DFT results

| Crystal | System | Theory | Remark | Result |
|---|---|---|---|---|
| hexagonal 2H-MoTe₂ (P63/mmc) with Mo sites 4.17% occupied by V (5.4×10²⁰ dopants/cm³) | layered crystal in bulk form, ordered neutral dopants, lattice vectors from the r2SCAN+rVV10-relaxed undoped crystal | r2SCAN on r2SCAN+rVV10 geometries | not checked against measurements | change in the Fermi level's distance below the VBM on including SOC (rigid bands of the undoped host holding as many holes) -0.018 eV |
| P6₃mc phase of InN with 2.78% of its nitrogen atoms replaced by selenium (8.9×10²⁰ cm⁻³) | periodic dopants in the neutral charge state, lattice vectors of the r2SCAN-relaxed undoped host | r2SCAN | not checked against measurements | spin–orbit coupling (SOC) contribution to the Fermi level position above the conduction band bottom for rigid-band filling of the pure host to the same electron density -0.002 eV |
| substitutionally Ga-doped w-CdSe (P6_3mc), Ga on 6.25% of the Cd sites, 1.1×10²¹ cm⁻³ | periodic neutral dopants, pristine r2SCAN+rVV10 cell | r2SCAN | not checked against measurements | spin–orbit coupling (SOC) contribution to the Fermi level position above the conduction band bottom for rigid-band filling of the pure host to the same electron density 0.001 eV |
| InAlP₂:S (space group P-4m2) with S substituting 1.56% of P, [S_P] = 3.4×10²⁰ cm⁻³ | ordered alloy, periodically repeated neutral dopants, lattice constants fixed at the undoped r2SCAN values | r2SCAN | not checked against measurements | spin–orbit coupling (SOC) contribution to the Fermi level position above the conduction band bottom for rigid-band filling of the pure host to the same electron density 0.023 eV |